Relaxed structures from a DFT study of these cases:
- the reaction Hf(OH)* + F* + H2O(g) → Hf(OH)2* + HF(g) at a top Hf atom (originally bonded to 6 F; already out on the surface, 6.3 Å from its lattice site) on fluorinated monoclinic HfO2(-111), with 18.3 F per nm²
- the reaction Hf(OH)2* + 2 F* → Hf vacancy + HfF2(OH)2(g) at a top Hf atom (originally bonded to 6 F; already out on the surface, 6.3 Å from its lattice site) on fluorinated monoclinic HfO2(-111), with 18.3 F per nm²
- the reaction Hf* + 4 F* → Hf vacancy + HfF4(g) at a top Hf atom (originally bonded to 6 F; already out on the surface, 6.3 Å from its lattice site) on fluorinated monoclinic HfO2(-111), with 18.3 F per nm²
- the reaction Hf* + 4 F* + 2 H2O(g) → Hf vacancy + HfF2(OH)2(g) + 2 HF(g) at a top Hf atom (originally bonded to 6 F; already out on the surface, 6.3 Å from its lattice site) on fluorinated monoclinic HfO2(-111), with 18.3 F per nm²
- a top Hf atom (originally bonded to 6 F; already out on the surface, 6.3 Å from its lattice site) carrying 1 OH (the surface has 1 F fewer) on fluorinated monoclinic HfO2(-111), with 18.3 F per nm²
- a top Hf atom (originally bonded to 6 F; already out on the surface, 6.3 Å from its lattice site) carrying 2 OH (the surface has 2 F fewer) on fluorinated monoclinic HfO2(-111), with 18.3 F per nm²

They can include metastable forms and reference structures, such as a clean host or a free molecule. Learned potentials proposed many of the starting structures, and made any amorphous part.

A slab (F46H2Hf36O50), relaxed in r2SCAN+rVV10 with the first 48 atoms held:
134
Lattice="11.8704 0 0 -4.9449 11.0328 0 0 0 30" pbc="T T F"
F 9.338 1.95 6.002
F 3.736 5.632 6
F -1.868 9.308 6
F 6.496 1.331 6.55
F 0.893 5.012 6.549
F 7.156 8.689 6.55
F 2.478 2.904 6.79
F 8.741 6.584 6.793
F 3.136 10.257 6.793
F -0.059 2.375 6.91
F 6.208 6.051 6.912
F 0.603 9.726 6.913
F 7.902 3.656 7.112
F 2.297 7.333 7.113
F -3.308 11.009 7.113
F 10.588 0.273 7.436
F 4.982 3.952 7.436
F -0.624 7.63 7.437
O 4.238 0.622 7.831
Hf 9.644 2.478 7.787
O -1.368 4.301 7.831
Hf 4.039 6.155 7.787
O 4.898 7.978 7.832
Hf -1.566 9.832 7.787
Hf 6.326 0.195 8.047
Hf 0.721 3.875 8.045
Hf 6.986 7.552 8.046
Hf 3.796 2.488 8.232
Hf -1.809 6.166 8.234
Hf 4.457 9.844 8.233
F 8.348 0.873 8.5
F 2.743 4.551 8.499
F -2.862 8.229 8.502
Hf 0.484 0.349 8.714
Hf 6.749 4.027 8.713
Hf 1.143 7.705 8.713
F 1.806 2.053 8.871
O 5.873 2.157 8.941
F 8.072 5.729 8.873
O 0.267 5.835 8.941
F 2.467 9.407 8.875
O 6.533 9.512 8.942
O -0.677 2.062 9.205
O 5.588 5.74 9.205
O -0.017 9.419 9.206
O 8.494 3.226 9.455
O 2.889 6.904 9.455
O -2.716 10.583 9.456
O 3.811 2.913 10.17
O -1.793 6.591 10.17
O 4.47 10.266 10.172
O 6.601 0.201 10.48
O 0.994 3.879 10.477
O 7.26 7.557 10.48
O 0.21 0.251 10.816
O 6.476 3.928 10.816
O 0.871 7.606 10.816
Hf 5.503 1.972 11.088
Hf -0.102 5.648 11.088
Hf 6.163 9.328 11.09
O 4.211 0.418 11.273
Hf -0.294 2.309 11.298
O -1.395 4.094 11.269
Hf 5.976 5.988 11.306
O 4.872 7.774 11.274
Hf 0.367 9.664 11.299
O 9.627 1.683 11.531
Hf 8.528 3.472 11.513
O 4.029 5.36 11.54
Hf 2.926 7.146 11.51
O -1.579 9.038 11.541
Hf -2.681 10.829 11.514
Hf 8.343 0.129 11.716
Hf 2.737 3.807 11.714
Hf -2.868 7.483 11.713
O 1.76 1.855 11.983
O 8.027 5.529 11.99
O 2.422 9.202 11.992
O 7.239 1.902 12.337
O 1.641 5.581 12.328
O -3.967 9.262 12.332
O 4.43 2.863 12.634
O -1.178 6.523 12.639
O 5.093 10.223 12.639
O -0.277 2.538 13.357
O 6.011 6.242 13.361
O 0.397 9.901 13.357
O 2.647 0.041 13.614
O 8.908 3.718 13.602
O 3.307 7.39 13.609
O -3.233 7.305 13.843
F 0.17 0.048 13.946
O 2.37 3.63 13.86
F 6.43 3.735 13.946
F 0.837 7.401 13.942
O 3.023 10.974 13.854
Hf 1.479 1.765 14.094
Hf 7.773 5.432 14.103
Hf 2.152 9.109 14.09
F 5.485 1.218 14.312
F -0.079 4.894 14.323
F 6.163 8.587 14.323
Hf 4.437 3.291 14.57
Hf -1.165 6.962 14.574
Hf 5.1 10.663 14.576
Hf 7.513 1.903 14.741
Hf 1.933 5.596 14.749
Hf -3.682 9.263 14.741
O 9.589 1.499 14.954
Hf -1.411 3.328 15.042
O 4.01 5.163 14.97
Hf 4.867 6.986 15.032
O -1.603 8.833 14.981
Hf -0.751 10.655 15.034
F 3.244 1.833 15.383
F 3.919 9.186 15.369
O -2.36 5.507 15.458
O 0.337 2.235 15.719
F 6.602 5.798 15.703
F 1 9.485 15.695
F 8.265 3.38 15.919
F 2.708 7.086 15.907
F -2.913 10.748 15.913
F 5.738 2.866 16.022
F 0.16 6.56 16.028
F 6.401 10.249 16.032
F 7.341 0.758 16.239
F 8.005 8.126 16.247
F 1.78 4.485 16.287
H -2.39 5.38 16.422
H 0.588 2.397 16.637
F 4.486 0.136 16.829
F 5.172 7.504 16.823
F -1.209 3.801 16.909

A slab (F46H2Hf36O50), relaxed in r2SCAN+rVV10 with the first 48 atoms held:
134
Lattice="11.8704 0 0 -4.9449 11.0328 0 0 0 30" pbc="T T F"
F 9.338 1.95 6.002
F 3.736 5.632 6
F -1.868 9.308 6
F 6.496 1.331 6.55
F 0.893 5.012 6.549
F 7.156 8.689 6.55
F 2.478 2.904 6.79
F 8.741 6.584 6.793
F 3.136 10.257 6.793
F -0.059 2.375 6.91
F 6.208 6.051 6.912
F 0.603 9.726 6.913
F 7.902 3.656 7.112
F 2.297 7.333 7.113
F -3.308 11.009 7.113
F 10.588 0.273 7.436
F 4.982 3.952 7.436
F -0.624 7.63 7.437
O 4.238 0.622 7.831
Hf 9.644 2.478 7.787
O -1.368 4.301 7.831
Hf 4.039 6.155 7.787
O 4.898 7.978 7.832
Hf -1.566 9.832 7.787
Hf 6.326 0.195 8.047
Hf 0.721 3.875 8.045
Hf 6.986 7.552 8.046
Hf 3.796 2.488 8.232
Hf -1.809 6.166 8.234
Hf 4.457 9.844 8.233
F 8.348 0.873 8.5
F 2.743 4.551 8.499
F -2.862 8.229 8.502
Hf 0.484 0.349 8.714
Hf 6.749 4.027 8.713
Hf 1.143 7.705 8.713
F 1.806 2.053 8.871
O 5.873 2.157 8.941
F 8.072 5.729 8.873
O 0.267 5.835 8.941
F 2.467 9.407 8.875
O 6.533 9.512 8.942
O -0.677 2.062 9.205
O 5.588 5.74 9.205
O -0.017 9.419 9.206
O 8.494 3.226 9.455
O 2.889 6.904 9.455
O -2.716 10.583 9.456
O 3.812 2.912 10.169
O -1.792 6.587 10.167
O 4.468 10.269 10.177
O 6.604 0.205 10.494
O 0.998 3.871 10.476
O 7.26 7.565 10.484
O 0.213 0.25 10.817
O 6.475 3.928 10.817
O 0.87 7.606 10.815
Hf 5.509 1.973 11.089
Hf -0.094 5.643 11.083
Hf 6.145 9.339 11.108
O 4.208 0.421 11.271
Hf -0.297 2.306 11.296
O -1.39 4.092 11.265
Hf 5.976 5.995 11.313
O 4.865 7.775 11.264
Hf 0.369 9.666 11.301
O 9.624 1.689 11.525
Hf 8.527 3.48 11.514
Hf 2.925 7.145 11.513
O -1.585 9.036 11.538
Hf -2.677 10.83 11.504
O 4.035 5.358 11.556
Hf 8.357 0.13 11.736
Hf 2.738 3.801 11.714
Hf -2.867 7.471 11.697
O 1.762 1.847 11.994
O 8.018 5.534 11.989
O 2.421 9.201 11.989
O 1.643 5.574 12.323
O -3.973 9.263 12.35
O 7.242 1.912 12.354
O 4.425 2.855 12.632
O -1.17 6.515 12.624
O 5.104 10.23 12.663
O -0.286 2.503 13.359
O 6.038 6.32 13.368
O 0.388 9.909 13.351
O 2.618 0.002 13.617
O 8.921 3.758 13.585
O 3.299 7.387 13.608
O -3.204 7.297 13.831
O 2.363 3.618 13.862
F 6.405 3.771 13.924
F 0.84 7.399 13.93
O 3.001 10.975 13.865
F 0.152 0.01 14.116
Hf 1.462 1.75 14.104
Hf 7.769 5.438 14.121
Hf 2.141 9.108 14.08
F 5.466 1.217 14.306
F -0.074 4.883 14.303
F 6.168 8.683 14.459
Hf 4.418 3.296 14.562
Hf -1.144 6.943 14.559
Hf -3.597 9.256 14.626
Hf 7.483 1.926 14.733
Hf 1.944 5.594 14.745
Hf 5.043 10.687 14.655
O 9.537 1.554 14.925
O 4.025 5.178 14.933
Hf -1.42 3.341 15.034
Hf 4.868 7.016 15.048
O -1.557 8.818 14.965
Hf -0.746 10.661 15.057
F 3.24 1.812 15.372
F 3.868 9.158 15.371
O -2.354 5.528 15.469
O 0.333 2.273 15.719
F 6.599 5.826 15.712
F 0.997 9.498 15.695
F 8.195 3.459 15.871
F 2.708 7.067 15.915
F -2.906 10.717 15.908
F 5.724 2.869 16.008
F 0.189 6.527 16.011
F 7.335 0.782 16.236
F 7.972 8.239 16.203
F 1.821 4.474 16.282
F 6.016 10.495 16.301
H -2.377 5.378 16.43
H 0.558 2.394 16.649
F 4.493 0.145 16.847
F -1.272 3.78 16.913
F 5.131 7.473 16.858

A slab (F46H2Hf36O50), relaxed in r2SCAN+rVV10 with the first 48 atoms held:
134
Lattice="11.8704 0 0 -4.9449 11.0328 0 0 0 30" pbc="T T F"
F 9.338 1.95 6.002
F 3.736 5.632 6
F -1.868 9.308 6
F 6.496 1.331 6.55
F 0.893 5.012 6.549
F 7.156 8.689 6.55
F 2.478 2.904 6.79
F 8.741 6.584 6.793
F 3.136 10.257 6.793
F -0.059 2.375 6.91
F 6.208 6.051 6.912
F 0.603 9.726 6.913
F 7.902 3.656 7.112
F 2.297 7.333 7.113
F -3.308 11.009 7.113
F 10.588 0.273 7.436
F 4.982 3.952 7.436
F -0.624 7.63 7.437
O 4.238 0.622 7.831
Hf 9.644 2.478 7.787
O -1.368 4.301 7.831
Hf 4.039 6.155 7.787
O 4.898 7.978 7.832
Hf -1.566 9.832 7.787
Hf 6.326 0.195 8.047
Hf 0.721 3.875 8.045
Hf 6.986 7.552 8.046
Hf 3.796 2.488 8.232
Hf -1.809 6.166 8.234
Hf 4.457 9.844 8.233
F 8.348 0.873 8.5
F 2.743 4.551 8.499
F -2.862 8.229 8.502
Hf 0.484 0.349 8.714
Hf 6.749 4.027 8.713
Hf 1.143 7.705 8.713
F 1.806 2.053 8.871
O 5.873 2.157 8.941
F 8.072 5.729 8.873
O 0.267 5.835 8.941
F 2.467 9.407 8.875
O 6.533 9.512 8.942
O -0.677 2.062 9.205
O 5.588 5.74 9.205
O -0.017 9.419 9.206
O 8.494 3.226 9.455
O 2.889 6.904 9.455
O -2.716 10.583 9.456
O 3.81 2.925 10.167
O -1.798 6.588 10.175
O 4.473 10.259 10.17
O 6.598 0.206 10.476
O 0.996 3.886 10.484
O 7.269 7.544 10.492
O 0.209 0.245 10.818
O 6.479 3.932 10.818
O 0.872 7.61 10.814
Hf 5.482 1.979 11.094
Hf -0.095 5.652 11.083
Hf 6.173 9.321 11.091
O 4.201 0.417 11.246
Hf -0.295 2.311 11.303
O -1.393 4.099 11.27
Hf 5.981 5.981 11.322
O 4.881 7.77 11.271
Hf 0.365 9.671 11.301
O 9.622 1.681 11.527
Hf 8.533 3.482 11.497
Hf 2.93 7.156 11.511
Hf -2.681 10.825 11.517
O 4.031 5.366 11.551
O -1.575 9.034 11.562
Hf 8.346 0.119 11.692
Hf 2.743 3.808 11.724
Hf -2.871 7.467 11.734
O 1.754 1.858 11.974
O 8.037 5.512 12.033
O 2.414 9.214 11.986
O 7.233 1.903 12.329
O 1.642 5.595 12.343
O -3.961 9.246 12.344
O 4.411 2.844 12.641
O -1.166 6.536 12.631
O 5.101 10.217 12.629
O -0.288 2.531 13.358
O 6.026 6.221 13.381
O 0.428 9.994 13.358
O 2.654 0.06 13.603
O 8.896 3.651 13.589
O 3.328 7.447 13.586
O 3.055 10.986 13.846
F 0.182 0.04 13.936
O 2.344 3.638 13.865
O -3.229 7.277 13.89
F 0.823 7.459 13.904
F 6.37 3.722 13.975
Hf 1.469 1.768 14.083
Hf 2.161 9.136 14.098
Hf 7.754 5.379 14.171
F -0.104 4.895 14.323
F 6.171 8.59 14.325
F 5.501 1.335 14.433
Hf -1.155 7.004 14.548
Hf 7.603 1.953 14.576
Hf 4.378 3.328 14.616
Hf 5.124 10.666 14.564
Hf 1.904 5.623 14.735
Hf -3.668 9.261 14.749
O 3.957 5.229 14.924
O -1.582 8.873 14.942
O 9.623 1.499 14.979
Hf 4.855 7.018 15.026
Hf -0.741 10.712 15.036
Hf -1.406 3.332 15.093
F 3.206 1.823 15.385
F -2.274 5.52 15.374
F 3.928 9.22 15.379
O 0.345 2.246 15.724
F 6.594 5.885 15.734
F 1.02 9.554 15.698
O 8.184 3.593 15.784
F 2.641 7.171 15.851
F -2.917 10.755 15.907
F 0.166 6.575 15.993
F 6.412 10.249 16.029
F 7.3 1.027 16.214
F 5.413 3.169 16.238
F 1.775 4.515 16.278
F 8.037 8.149 16.27
H 0.602 2.379 16.644
H 7.94 3.608 16.719
F 5.082 7.495 16.84
F 4.453 0.131 16.851
F -1.247 3.739 16.954

A slab (F46H2Hf36O50), relaxed in r2SCAN+rVV10 with the first 48 atoms held:
134
Lattice="11.8704 0 0 -4.9449 11.0328 0 0 0 30" pbc="T T F"
F 9.338 1.95 6.002
F 3.736 5.632 6
F -1.868 9.308 6
F 6.496 1.331 6.55
F 0.893 5.012 6.549
F 7.156 8.689 6.55
F 2.478 2.904 6.79
F 8.741 6.584 6.793
F 3.136 10.257 6.793
F -0.059 2.375 6.91
F 6.208 6.051 6.912
F 0.603 9.726 6.913
F 7.902 3.656 7.112
F 2.297 7.333 7.113
F -3.308 11.009 7.113
F 10.588 0.273 7.436
F 4.982 3.952 7.436
F -0.624 7.63 7.437
O 4.238 0.622 7.831
Hf 9.644 2.478 7.787
O -1.368 4.301 7.831
Hf 4.039 6.155 7.787
O 4.898 7.978 7.832
Hf -1.566 9.832 7.787
Hf 6.326 0.195 8.047
Hf 0.721 3.875 8.045
Hf 6.986 7.552 8.046
Hf 3.796 2.488 8.232
Hf -1.809 6.166 8.234
Hf 4.457 9.844 8.233
F 8.348 0.873 8.5
F 2.743 4.551 8.499
F -2.862 8.229 8.502
Hf 0.484 0.349 8.714
Hf 6.749 4.027 8.713
Hf 1.143 7.705 8.713
F 1.806 2.053 8.871
O 5.873 2.157 8.941
F 8.072 5.729 8.873
O 0.267 5.835 8.941
F 2.467 9.407 8.875
O 6.533 9.512 8.942
O -0.677 2.062 9.205
O 5.588 5.74 9.205
O -0.017 9.419 9.206
O 8.494 3.226 9.455
O 2.889 6.904 9.455
O -2.716 10.583 9.456
O 3.782 2.905 10.189
O -1.794 6.563 10.179
O 4.48 10.294 10.16
O 6.579 0.205 10.468
O 1.006 3.858 10.527
O 7.273 7.558 10.474
O 0.216 0.258 10.802
O 6.479 3.945 10.813
O 0.872 7.606 10.823
Hf 5.459 2.001 11.111
Hf -0.078 5.649 11.121
Hf 6.154 9.317 11.076
Hf -0.278 2.304 11.248
O 4.869 7.777 11.213
O 4.194 0.415 11.292
O -1.368 4.082 11.334
Hf 5.966 5.989 11.295
Hf 0.367 9.675 11.298
Hf 8.538 3.502 11.519
O 4.025 5.356 11.528
Hf 2.926 7.135 11.511
O -1.587 9.033 11.537
Hf -2.678 10.822 11.495
O 9.651 1.698 11.571
Hf 8.345 0.131 11.684
Hf -2.861 7.459 11.72
Hf 2.773 3.784 11.836
O 8.018 5.545 12.006
O 2.419 9.24 11.96
O 1.757 1.808 12.06
O 7.23 1.91 12.267
O 1.665 5.584 12.349
O -3.995 9.263 12.335
O -1.181 6.547 12.636
O 5.127 10.232 12.614
O 4.466 2.862 12.697
O 5.949 6.253 13.346
F -0.228 2.44 13.359
O 0.439 9.977 13.36
O 3.394 7.52 13.528
O 8.702 3.66 13.609
O -2.353 10.878 13.631
O 8.035 0.012 13.865
O -3.252 7.32 13.883
O 2.295 3.581 13.973
F 0.84 7.43 13.998
Hf 7.653 5.371 14.112
Hf 2.184 9.114 14.058
Hf 1.495 1.612 14.182
F -0.091 4.959 14.283
Hf 7.685 2.093 14.449
F 6.148 8.679 14.417
O 0.192 0.03 14.478
Hf -3.537 9.292 14.527
F 5.7 1.273 14.605
O 6.441 3.756 14.573
Hf -1.208 6.807 14.61
Hf 5.137 10.675 14.557
F 9.753 1.598 14.784
Hf 4.499 3.354 14.782
O 3.918 5.243 14.947
Hf 1.808 5.51 14.864
Hf 4.802 7.033 15.005
O -1.523 8.761 15.028
F 3.396 1.597 15.087
Hf -0.623 10.618 15.093
F 3.891 9.215 15.334
F 9.331 5.521 15.457
F 6.677 6.186 15.714
F 1.137 9.573 15.719
F 2.655 7.142 15.831
F -2.674 10.742 16.013
F 0.138 6.509 16.086
O 0.919 1.894 16.191
F 7.714 1.878 16.331
F 1.683 4.428 16.435
O 7.582 9.094 16.468
H 1.007 2.767 16.614
F 5.539 10.709 16.597
F 4.66 3.122 16.657
H 6.848 8.489 16.689
F 5.161 7.698 16.796
F 4.611 0.105 16.884
Hf 0.544 0.12 17.296
F -0.437 1.179 18.51
F -3.258 10.599 18.674

A slab (F46H2Hf36O50), relaxed in r2SCAN+rVV10 with the first 48 atoms held:
134
Lattice="11.8704 0 0 -4.9449 11.0328 0 0 0 30" pbc="T T F"
F 9.338 1.95 6.002
F 3.736 5.632 6
F -1.868 9.308 6
F 6.496 1.331 6.55
F 0.893 5.012 6.549
F 7.156 8.689 6.55
F 2.478 2.904 6.79
F 8.741 6.584 6.793
F 3.136 10.257 6.793
F -0.059 2.375 6.91
F 6.208 6.051 6.912
F 0.603 9.726 6.913
F 7.902 3.656 7.112
F 2.297 7.333 7.113
F -3.308 11.009 7.113
F 10.588 0.273 7.436
F 4.982 3.952 7.436
F -0.624 7.63 7.437
O 4.238 0.622 7.831
Hf 9.644 2.478 7.787
O -1.368 4.301 7.831
Hf 4.039 6.155 7.787
O 4.898 7.978 7.832
Hf -1.566 9.832 7.787
Hf 6.326 0.195 8.047
Hf 0.721 3.875 8.045
Hf 6.986 7.552 8.046
Hf 3.796 2.488 8.232
Hf -1.809 6.166 8.234
Hf 4.457 9.844 8.233
F 8.348 0.873 8.5
F 2.743 4.551 8.499
F -2.862 8.229 8.502
Hf 0.484 0.349 8.714
Hf 6.749 4.027 8.713
Hf 1.143 7.705 8.713
F 1.806 2.053 8.871
O 5.873 2.157 8.941
F 8.072 5.729 8.873
O 0.267 5.835 8.941
F 2.467 9.407 8.875
O 6.533 9.512 8.942
O -0.677 2.062 9.205
O 5.588 5.74 9.205
O -0.017 9.419 9.206
O 8.494 3.226 9.455
O 2.889 6.904 9.455
O -2.716 10.583 9.456
O 3.784 2.905 10.188
O -1.795 6.56 10.177
O 4.478 10.291 10.165
O 6.582 0.206 10.475
O 1.004 3.859 10.518
O 7.272 7.559 10.478
O 0.216 0.258 10.8
O 6.479 3.943 10.814
O 0.871 7.607 10.823
Hf 5.463 2.001 11.113
Hf -0.075 5.647 11.118
Hf 6.148 9.318 11.081
Hf -0.279 2.304 11.242
O 4.868 7.777 11.216
O 4.193 0.418 11.288
O -1.366 4.08 11.343
Hf 5.967 5.988 11.299
Hf 0.367 9.676 11.298
Hf 8.536 3.5 11.525
O 4.025 5.355 11.524
Hf 2.928 7.133 11.512
O -1.591 9.035 11.54
Hf -2.676 10.829 11.487
O 9.648 1.697 11.565
Hf 8.35 0.131 11.698
Hf -2.861 7.451 11.712
Hf 2.775 3.783 11.83
O 8.018 5.539 12.01
O 2.418 9.24 11.961
O 1.752 1.816 12.052
O 7.231 1.909 12.276
O 1.664 5.579 12.345
O -3.997 9.271 12.334
O -1.18 6.542 12.629
O 5.145 10.241 12.634
O 4.464 2.864 12.697
O 5.951 6.253 13.345
F -0.258 2.374 13.361
O 0.433 9.986 13.358
O 3.388 7.51 13.527
O 8.703 3.654 13.62
O -2.368 10.887 13.629
O 8.04 0.012 13.876
O -3.248 7.313 13.867
O 2.289 3.579 13.969
F 0.828 7.428 13.984
Hf 2.171 9.105 14.048
Hf 7.641 5.371 14.123
Hf 1.494 1.624 14.18
F -0.097 4.951 14.278
F 6.142 8.674 14.434
Hf 7.69 2.089 14.465
Hf -3.504 9.287 14.484
O 0.206 0.018 14.615
F 5.706 1.27 14.604
O 6.44 3.752 14.577
Hf -1.214 6.799 14.603
Hf 5.142 10.656 14.598
Hf 4.498 3.362 14.781
F 9.753 1.573 14.882
O 3.913 5.25 14.941
Hf 1.803 5.512 14.854
Hf 4.799 7.042 15.028
O -1.514 8.763 15.005
F 3.406 1.596 15.067
Hf -0.617 10.628 15.107
F 3.858 9.195 15.32
F 9.317 5.531 15.463
F 6.639 6.186 15.722
F 1.131 9.566 15.717
F 2.621 7.147 15.818
F 0.126 6.509 16.079
F -2.638 10.746 16.051
O 0.938 1.937 16.153
F 7.672 1.906 16.35
F 7.704 8.969 16.338
F 1.691 4.449 16.437
H 1.049 2.791 16.608
F 4.633 3.122 16.657
O 5.555 10.434 16.684
F 5.021 7.692 16.844
F 4.65 0.128 16.889
H 5.26 9.581 17.061
Hf 0.494 0.122 17.211
F -0.288 1.342 18.415
F -3.514 10.325 18.606

A slab (F46H2Hf36O50), relaxed in r2SCAN+rVV10 with the first 48 atoms held:
134
Lattice="11.8704 0 0 -4.9449 11.0328 0 0 0 30" pbc="T T F"
F 9.338 1.95 6.002
F 3.736 5.632 6
F -1.868 9.308 6
F 6.496 1.331 6.55
F 0.893 5.012 6.549
F 7.156 8.689 6.55
F 2.478 2.904 6.79
F 8.741 6.584 6.793
F 3.136 10.257 6.793
F -0.059 2.375 6.91
F 6.208 6.051 6.912
F 0.603 9.726 6.913
F 7.902 3.656 7.112
F 2.297 7.333 7.113
F -3.308 11.009 7.113
F 10.588 0.273 7.436
F 4.982 3.952 7.436
F -0.624 7.63 7.437
O 4.238 0.622 7.831
Hf 9.644 2.478 7.787
O -1.368 4.301 7.831
Hf 4.039 6.155 7.787
O 4.898 7.978 7.832
Hf -1.566 9.832 7.787
Hf 6.326 0.195 8.047
Hf 0.721 3.875 8.045
Hf 6.986 7.552 8.046
Hf 3.796 2.488 8.232
Hf -1.809 6.166 8.234
Hf 4.457 9.844 8.233
F 8.348 0.873 8.5
F 2.743 4.551 8.499
F -2.862 8.229 8.502
Hf 0.484 0.349 8.714
Hf 6.749 4.027 8.713
Hf 1.143 7.705 8.713
F 1.806 2.053 8.871
O 5.873 2.157 8.941
F 8.072 5.729 8.873
O 0.267 5.835 8.941
F 2.467 9.407 8.875
O 6.533 9.512 8.942
O -0.677 2.062 9.205
O 5.588 5.74 9.205
O -0.017 9.419 9.206
O 8.494 3.226 9.455
O 2.889 6.904 9.455
O -2.716 10.583 9.456
O 3.79 2.897 10.186
O -1.786 6.572 10.187
O 4.483 10.307 10.155
O 6.598 0.194 10.477
O 1.015 3.874 10.533
O 7.26 7.559 10.482
O 0.215 0.267 10.804
O 6.475 3.944 10.818
O 0.879 7.608 10.825
Hf 5.481 1.984 11.104
Hf -0.103 5.651 11.121
Hf 6.154 9.333 11.095
O 4.846 7.784 11.209
O 4.207 0.411 11.269
Hf -0.271 2.303 11.261
O -1.379 4.09 11.295
Hf 5.964 6.002 11.298
Hf 0.368 9.675 11.303
Hf 8.539 3.509 11.519
Hf 2.931 7.161 11.487
O -1.571 9.029 11.542
Hf -2.678 10.83 11.512
O 9.667 1.701 11.607
O 4.001 5.365 11.557
Hf 8.373 0.116 11.701
Hf -2.862 7.472 11.726
Hf 2.79 3.748 11.804
O 8.018 5.557 11.981
O 2.429 9.229 11.996
O 1.756 1.817 12.079
O 7.236 1.898 12.282
O -3.973 9.266 12.3
O 1.623 5.598 12.386
O 5.069 10.16 12.618
O 4.486 2.844 12.683
O -1.129 6.522 12.707
F -0.145 2.671 13.326
O 5.966 6.353 13.323
O 0.427 9.933 13.378
O 8.677 3.698 13.583
O 3.201 7.384 13.597
O -2.264 10.948 13.599
O -3.22 7.355 13.842
O 8.024 0.011 13.892
O 2.391 3.635 13.939
O 0.165 0.102 14.127
Hf 7.609 5.401 14.083
Hf 2.163 9.17 14.093
Hf 1.478 1.62 14.221
Hf 7.68 2.11 14.432
F 0.748 7.413 14.411
Hf 2.105 5.67 14.507
F 6.174 8.749 14.511
F 5.629 1.307 14.622
F 9.756 1.688 14.619
O 6.446 3.76 14.585
Hf -3.575 9.371 14.56
Hf 5.172 10.761 14.6
F -0.004 5.005 14.651
Hf -1.318 6.894 14.669
Hf 4.502 3.354 14.771
O 4.07 5.295 14.891
O -1.518 8.826 15.04
Hf 4.868 7.132 15.149
Hf -0.696 10.681 15.108
F 3.322 1.681 15.226
F 3.952 9.186 15.316
F 9.223 5.528 15.406
F 6.645 6.185 15.715
F 1.164 9.745 15.741
F 2.722 7.145 15.896
F -2.94 10.887 15.867
O 0.501 2.342 15.984
F 7.942 8.529 16.232
F 7.706 1.653 16.273
H 0.045 1.587 16.405
O 1.772 4.796 16.382
F 5.774 10.902 16.432
F -0.645 6.248 16.602
F 4.615 3.266 16.674
F 9.904 3.435 16.728
Hf -0.217 4.179 16.766
F 5.004 7.473 16.996
F -0.564 11.032 16.955
H 2.42 4.939 17.083
F 0.159 4.071 18.592
